Simulation summary

compound & symmetry & theory & calculated VBM–CBM gap [eV] \\
\hline
Ni₅As₂ & Ibam & BEEF-vdW & 0.00 \\